compound & symmetry & case & functional & remark & result \\
\hline
clean RuAl(110) & - & C atom (bonded to 3 H and N, and to Ru of the surface; one of 4 alike) of intact adsorbed Ta(NMe2)5, θ = 1.00 nm⁻² & RPBE ΔSCF on r2SCAN+rVV10 geometries & its lab check passed, but had no case like this; at best metastable, as a reacted form is lower & binding energy Eb of the carbon 1s level with respect to the Fermi energy after calibration to one experimental line 285.05 eV \\
TiSi₂ & Fddd & substitutional cobalt impurity at the silicon site (Co_Si) & RPBE on r2SCAN geometries & not checked against measurements & E_sol(Co), μ_Co = E_bulk(Co), μ_Si = E_bulk(Si) 1.31 eV \\
unsupported 8-cation-layer (101) slab cleaved from ferroelectric o-ZrO₂ (Pca21) & - & polar c axis, +1.5% in-plane biaxial strain, 1 OH⁻ on the P+ face and 1 H⁺ on the P− face per 38 Å² & HSE06 on r2SCAN+rVV10 geometries & not checked against measurements & E_surf (mean of both faces, relative to the equally strained crystal and free H2O at 0 K) 1.12 J m-2; energy relative to the bulk monoclinic (P21/c) phase without strain and free H2O at 0 K 415.6 meV per cation; ΔE_bulk of the parent crystal at the same strain vs. the strain-free m-phase (P21/c) 81.5 meV per cation; total-energy change per pair of compensating surface charges, relative to the bare film, with H₂O consumed (negative if favored) -2.793 eV \\
the gas-phase dissociative electron attachment e⁻ + BMe2(SiCl3) → BMe2 + SiCl3⁻ & - & - & r2SCAN-D4//ωB97X-D3(BJ) & not checked against measurements & thermochemical threshold at 0 K 0.82 eV \\
gaseous RuF & - & - & ωB97M-V//PBE0-D3(BJ) & spin-orbit coupling is treated only roughly & ground-state multiplicity 4 \\
alpha-BeO & - & vacancy–nitrogen complex (V_O–N_O), lowest-energy state along the hop path & DFT-PBEsol & a rival form or path lies close; not checked against measurements & lowest principal value of the elastic dipole tensor for q = +1, EF = E_VBM (positive = expansive) 7.4 eV; middle principal elastic dipole moment at charge +1, Fermi level at VBM (sign convention: positive expands the crystal) 7.6 eV; highest principal component of the elastic dipole tensor, P_max (charge state +1, Fermi level at the valence band maximum, positive for expansion of the host) 12.3 eV \\
amorphous SiO₂ with 4.1 OH/nm² & - & bis(cyclopentadienyl)dimethylhafnium adsorbed on a full inhibitor layer of trimethoxy(propyl)silane (bound by Si(nPr)(OMe)3 + H* → SiC5H13O2* + CH4O; 2.8 per nm²), 1.45 nm² surface unit cell & transition-state theory on optB88-vdW//r2SCAN+rVV10 & not checked against measurements; one patch of a glass that a learned potential made; the slab has a lower form; with estimated vibrations & log10[k_des,mol (s⁻¹)] at 150 °C 9.3; log10[k_des,mol (s⁻¹)] at 250 °C 10.9; log10[k_des,mol (s⁻¹)] at 350 °C 12.0 \\
otherwise H-covered Si(001)-2×1 & - & band of the umbrella of GeH3 bonded to Ge (one mode per cell) at the reacting site before the step GeH3* → GeH* + H2(g) (at the two atoms of one dimer (Ge-GeH3 and Ge-H)), 2.4 nm² cell & r2SCAN+rVV10 & - & harmonic wavenumber 766 cm^-1; harmonic frequency of the deuterated isotopologue (D replacing H) 550 cm^-1 \\
Zn on Ta's site in amorphous Ta50Si20N30 & - & mean over sites & PBEsol on r2SCAN geometries & not checked against measurements; a learned potential made the glass; some hops differ from the host atom's; sites were chosen for an easy hop of the host's atom & binding energy of the solute–V_Ta pair at neighbouring sites (positive = bound) 0.15 eV \\
amorphous InGaZnO₄ with one O atom replaced by N & - & original O-site coordination: Ga, Zn and In at 1.81, 2.00 and 2.10 Å, respectively & HISS & a learned potential made the glass; not checked against measurements, and a related check on crystals missed; a single hole may be bound too weakly; one site in one model & effective U of the defect 0.02 eV \\
gaseous ReH & - & name: rhenium monohydride & B2GP-PLYP-D3(BJ)//ωB97X-D3(BJ) & not checked against measurements & first vertical ionization energy 7.46 eV; adiabatic ionization energy (AIE) 7.46 eV; electron affinity (vertical) 0.62 eV; electron affinity (adiabatic) 0.69 eV \\
amorphous Al₂O₃ with 7.2 OH/nm² & - & reaction SiMe2(tBu)(NMe2) → SiMe2(tBu)* + NMe2* (SiMe2(tBu)(NMe2) = (tert-butyl)(dimethylamino)dimethylsilane), 1.11 nm² surface unit cell & HSE06-D3(BJ)//r2SCAN+rVV10 & not checked against measurements; one patch of a glass that a learned potential made; other bonds change too; the slab has a lower form & ΔE_rxn (separated reactants → adsorbed products) -1.07 eV \\
the gas-phase dissociative electron attachment e⁻ + Ru(acac)2(CO) → Ru(acac)(CO) + acac⁻ & - & acac: acetylacetonato & B2GP-PLYP-D3(BJ)//ωB97X-D3(BJ) & not checked against measurements & thermochemical threshold at 0 K 1.17 eV \\
SiF(CH₃)₂(a) → Si(CH₃)₂(a) + F(a) on the W(110) facet & - & - & optB88-vdW//rev-vdW-DF2 & the same calculation in rev-vdW-DF2 missed its lab check & ETS − EIS, with the adsorbed reactant as initial state 0.47 eV \\
monoclinic HfO₂(010) sandwiched between TiN(001) electrodes with an excess of 7.5 O atoms/nm² & - & La on Hf's site (3.0 Å into the monoclinic HfO2(010) from the electrode's outer plane; nearest its centre are La at 0.0 Å, O at 2.3 Å and O at 2.3 Å) in a stack & PBEsol on r2SCAN geometries & atoms' shifts narrowly missed their lab check; one small model of the interface; includes a wider rearrangement of the stack & defect-induced O 1s BE shift without final-state effects (mean of 2 atoms 2.6 Å from the defect center, higher signed value of the 2 site types there) -0.08 eV; defect-induced O 1s BE shift in the initial-state approximation (one atom, 3.2 Å from the defect center) -0.25 eV; defect-induced Ti 2p BE shift in the initial-state approximation (one atom, 3.3 Å from the defect center) -0.76 eV; defect-induced Ti 2p BE shift in the initial-state approximation (one atom, 3.4 Å from the defect center) -0.34 eV; defect-induced Hf 4f BE shift in the initial-state approximation (one atom, 3.4 Å from the defect center) -0.74 eV; defect-induced Ti 2p BE shift in the initial-state approximation (one atom, 3.5 Å from the defect center) -0.52 eV \\
inward diffusion of F at the Al-terminated γ-TiAl(110) surface & - & indices of the four-atom cell, 1.5 F atoms/nm², from its most stable site on the surface to that up to 2.15 Å deep & rev-vdW-DF2 & not checked against measurements & overall classical barrier height (ZPE excluded) 2.59 eV; change in the energy barrier on including zero-point energy 0 eV; preexponential factor A at 300 °C 2.3e+12 s⁻¹ \\